Computed values

clean monoclinic HfO2(-111), ordered monolayer of the sulfonic acid C18H38O3S (R-SO3H → RSO3* + H*, R = octadecyl, H* on a surface anion), 4.58 molecules per nm², 2 per cell; rev-vdW-DF2; number of gauche torsions along the tails, Ng: 0 per cell; average number of molecule–surface bonds: 1.5 per molecule; mean bond length between adsorbate O and surface Hf: 2.18 Å
bare Cu(100), ordered monolayer of the thiol C8H18S (R-SH → RS* + ½ H2, R = octyl), 4.51 molecules per nm², 2 per cell; rev-vdW-DF2 (remark: without the metal adatoms that real thiolates bind); number of gauche torsions along the tails, Ng: 0 per cell; average number of molecule–surface bonds: 4 per molecule; mean bond length between adsorbate S and surface Cu: 2.34 Å